Computed values

r²SCAN gives MgAlGeN3 (space group P21) an energy relative to competing phases of 9 meV per atom and a crystal binding energy relative to isolated atoms of 4.95 eV/atom.

r²SCAN predicts that GdBiO3 (space group P63cm) (remark: the magnetic order is undecided) has a magnetic moment of 0.47 μB/atom.

r²SCAN predicts that CuHgO2 (space group P21/c) has a compression modulus of 75 GPa.

r²SCAN predicts that Y7B3 (space group R-3m) has a magnetic moment of 0.21 μB/atom.